Calculated properties

| Crystal | Case | Functional | Remark | Built-in potential at zero displacement field (top minus bottom electron barrier) [V] |
|---|---|---|---|---|
| shorted metal-ferroelectric-metal structure of Pca2_1 Hf0.5Zr0.5O2(001) with Ti-terminated TiN(111) as top and bottom electrodes | 8 cation planes thick, ordered alloy, rock-salt TiN strained to fit the film, abrupt single-domain model, polarization counted from cubic fluorite, with Ti in place of all the outermost cations at its top interface | TASK on r2SCAN+rVV10 geometries | not checked against measurements; sensitive to spin; electrons in the film probably pin an interface's barrier; such voltages were far off in lab checks, mostly with the wrong sign | 0.34 |
| a shorted capacitor of polar (Pca21) Hf0.5Zr0.5O2 (111) between Rh(111) electrodes | 6 cation planes thick, ordered alloy, fcc Rh strained to fit the film, abrupt single-domain model, polarization counted from cubic fluorite, with 1 O removed for each outermost cation at its top interface | LDA on r2SCAN+rVV10 geometries | not checked against measurements; such voltages were far off in lab checks, mostly with the wrong sign | -0.45 |
| shorted metal-ferroelectric-metal structure of Pca2_1 Hf0.5Zr0.5O2(001) with Ta-terminated TaN(111) as top and bottom electrodes | 8 cation planes thick, ordered alloy, rock-salt TaN strained to fit the film, abrupt single-domain model, polarization counted from cubic fluorite, with 1 O removed for each outermost cation at its top interface | LDA on r2SCAN+rVV10 geometries | not checked against measurements; an electrode reconstructed; such voltages were far off in lab checks, mostly with the wrong sign | -0.33 |
| wurtzite-structured Al0.67Sc0.33N(0001) thin film with ruthenium (0001) top and bottom electrodes shorted together | 8 cation planes thick, ordered alloy with zigzag chains of the rarer cation, hcp Ru strained to fit the film, abrupt single-domain model, with 1 N added for each outermost cation at its top interface | r2SCAN+rVV10 | not checked against measurements; such voltages were far off in lab checks, mostly with the wrong sign | 0.68 |